DFT results

When AlB3N2As2 (space group Pmm2, No. 25) is calculated with DFT-LDA, the mean electron effective mass is 0.46 m_e.
We ran DFT (PBEsol) on Sc2ZnSnO6 (space group P-6m2, No. 187) and found that its lattice constant a is 3.482 Å, its lattice constant c is 11.40 Å, its density is 5.132 g/cm³, its mean distance to the nearest neighbour is 2.009 Å, its shortest distance from Sc to its first shell of neighbours is 2.067 Å and its longest distance from Sc to its first shell of neighbours is 2.067 Å.
We ran DFT (PBE) on Li2NbTaO6 (space group R-3, No. 148) and found that its formation energy is -2.7 eV/atom.
When InGaPAs (space group R3m, No. 160) is calculated with DFT (PBEsol), the formation energy is -0.3 eV/atom.
When K2NiP2O7 (space group P21212) is calculated with PBE+U, the largest spin moment on one atom is 1.810 μB.
When Au2S (space group Pn-3m, No. 224) is calculated with DFT (PBE) (remark: without LO-TO splitting), the highest zone-center phonon frequency is 383 cm-1.
When CsVOF4 (space group Pnma, No. 62) is calculated with r2SCAN meta-GGA, the net magnetic moment is 0.0 μB/atom.
We ran PET-OMAD-S (machine-learned potential) on ZnPbSTe (space group R3m, No. 160) and found that its formation energy is -0.3 eV/atom.
We ran PW91 on Ag2MnN2 (space group P-3m1) and found that its density of states within about 0.2 eV of the Fermi level is 0.323 states/eV per atom, its spin polarisation near the Fermi level is 30.96 % and its largest spin moment on one atom is 2.650 μB.
When LiMgPdAu (space group F-43m, No. 216) is calculated with DFT (PBEsol), the volume is 16 Å³/atom.
When Ba2PbSn3O9 (space group P4/mmm) (at 10 GPa) is calculated with r2SCAN meta-GGA, the volume is 13 Å³/atom.
We ran PET-OMAD-S (machine-learned potential) on Zr2Ti3N5 (space group C2/m, No. 12) (+3% strain applied along the [001] axis) and found that its energy relative to the unstrained cell is 7.832 meV/atom and its uniaxial stress, positive in tension is 8.119 GPa.